## interface-adjacent O vacancy for o-Hf0.5Zr0.5O2(100) on a-SiO2, 4.5 Å into orthorhombic Hf0.5Zr0.5O2 from interface 1, site bonded to 2 Hf + 1 Zr
HSE06 hybrid DFT results
remark: one site in one model
net spin polarization N↑ − N↓ in charge state 0: 0.00 μB
shortest Zr-Hf distance across the vacancy in charge state 0: 3.50 Å

## conversion of adsorbed CH2CHCHCH2O and adsorbed oxygen into adsorbed CH2CHCHCHO and adsorbed OH on Rh(211)
harmonic transition-state theory on rev-vdW-DF2 results
remark: this method missed its lab check on barriers
log10(kf/s⁻¹) at 200 °C, per site at unit coverages: 1.0
log10(kf/s⁻¹) at 300 °C, per site at unit coverages: 3.1
log10(kf/s⁻¹) at 400 °C, per site at unit coverages: 4.6
log10 of the reverse rate coefficient in s⁻¹ per surface site at 300 °C, for unit coverages of the reacting species: -5.4

## reaction 5 TaF5(g) + 7/2 H2(g) + 6 NH3(g) → Ta5N6(s) + 25 HF(g)
RPBE//rev-vdW-DF2 results
remark: this method missed its lab check, putting depositions too far uphill
electronic energy change of the reaction, ΔE: 20.87 eV
free energy change of the reaction at 200 °C, 1 bar of each gas: 14.65 eV
free energy change of the reaction at 300 °C, 1 bar of each gas: 13.41 eV
free energy change of the reaction at 400 °C, 1 bar of each gas: 12.15 eV

## Ta3Ga2 (P4/mbm), r2SCAN structure
r²SCAN + Boltzmann transport with a constant mean free path results
remark: not checked against measurements
transverse ordinary magnetoresistance Δρ/ρ0 (three-axis mean, B × mean free path = 100 T·nm): 1.3 %
transverse ordinary magnetoresistance Δρ/ρ0 (three-axis mean, B × mean free path = 1000 T·nm): 36 %
longitudinal orbital magnetoresistance Δρ/ρ at Bℓ = 100 T nm, averaged over three axes: 0.30 %
longitudinal orbital magnetoresistance Δρ/ρ at Bℓ = 1000 T nm, averaged over three axes: 6.8 %

## gas-phase reaction Hf(CH3)2Cp2 + cyclo[OSiH2OSiH2] → Hf(OSiH2OSiH2(cyclo[CHCHCHCHCH]))(CH3)2Cp, second reactant: a molecular model of a siloxane ring of two Si; surface modeled: silica
ωB97M-V//ωB97X-D3(BJ) results
remark: not checked against measurements
ΔH_rxn at 298 K: -61.4 kJ/mol
Gibbs free energy change for the reaction at 100 °C and 1 bar: -12.7 kJ/mol
Gibbs free energy change for the reaction at 200 °C and 1 bar: 2.5 kJ/mol
Gibbs free energy change for the reaction at 300 °C and 1 bar: 17.8 kJ/mol
Gibbs free energy change for the reaction at 400 °C and 1 bar: 33.2 kJ/mol

## non-crystalline InGaZnO4 carrying 6.9 OH per nm² of surface, reacted CO (turned into CHO2 (with OH from the slab, on In and Zn)), adsorbed at a surface density of 0.86 × 10¹⁴ per cm²
r²SCAN on r²SCAN+rVV10 geometries results
remark: one small patch, and a learned potential made the glass; the surface is metastable, as it has a lower form; other products may be lower
adsorption-induced vacuum level shift ΔE_vac (relative to the surface without adsorbate): -0.11 eV

## electron-induced heterolysis AlH(NH2) → AlH⁺ + NH2⁻ in the gas phase
ωB97M-V//ωB97X-D3(BJ) results
remark: not checked against measurements
thermochemical threshold Eth(0 K): 10.45 eV

## F-43m InAs containing 2.8×10²⁰ cm⁻³ of Bi_As defects (1.56% of As sites), periodic impurity array (q = 0), undoped r2SCAN+rVV10 latt. params., w/o SOC
TASK on r²SCAN geometries results
remark: not checked against measurements
host-band free-carrier count per dopant: 0.00